TiNb2TaC4 (P2/m, no. 10), neutral vacancy on the titanium sublattice, 32-atom supercell; optB86b-vdW; electronic density of states near the Fermi level (within about 0.4 eV): 0.295 states/eV per atom
Ni6AlBi (Pmm2, no. 25); AM05; electronic density of states near the Fermi level (within about 0.4 eV): 0.833 states/eV per atom
TaPbS2 (P63/mmc), O substituting for S, 6.25% O; DFT-LDA; electronic density of states near the Fermi level (within about 0.4 eV): 0.271 states/eV per atom
Al3S4 (Fd-3m, no. 227), neutral vacancy on the aluminum sublattice (6-fold site), 56-atom supercell; r2SCAN meta-GGA; electronic density of states near the Fermi level (within about 0.4 eV): 0.155 states/eV per atom
SrLaCuO4 (I4mm, no. 107), nitrogen substituting for oxygen (next to 1 Cu and 1 La), doped with 12.5% nitrogen; DFT (PBEsol); electronic density of states near the Fermi level (within about 0.4 eV): 0.351 states/eV per atom
TiMoS4 (R3m, no. 160), phosphorus substituting for sulfur (site 2 of 4), site fraction 1/16; GFN1-xTB (tight binding) (remark: doubtful: it relaxed to a cell whose proportions differ from the given one's by over 8%); electronic density of states near the Fermi level (within about 0.4 eV): 0.447 states/eV per atom
W6Re (C2/m), V substituting for W (next to 2 Re and 6 W), 16.7% V; PBEsol+SOC; electronic density of states near the Fermi level (within about 0.4 eV): 0.563 states/eV per atom
rock-salt SnAs; SCAN; electronic density of states near the Fermi level (within about 0.4 eV): 0.331 states/eV per atom
RuNiSi4 (P4/mmm, no. 123), neutral vacancy on the nickel sublattice, 24-atom supercell; SCAN; electronic density of states near the Fermi level (within about 0.4 eV): 0.368 states/eV per atom
W2B (I4/mcm, no. 140), neutral vacancy on the tungsten sublattice, 24-atom supercell; r2SCAN meta-GGA; electronic density of states near the Fermi level (within about 0.4 eV): 0.459 states/eV per atom
orthorhombic PdSe2 (Pbca, no. 61), neutral vacancy on the selenium sublattice, 24-atom supercell; r2SCAN meta-GGA; electronic density of states near the Fermi level (within about 0.4 eV): 0.605 states/eV per atom
HfWN2 (P-6m2), neutral N vacancy, 36-atom cell; DFT (PBE); electronic density of states near the Fermi level (within about 0.4 eV): 0.308 states/eV per atom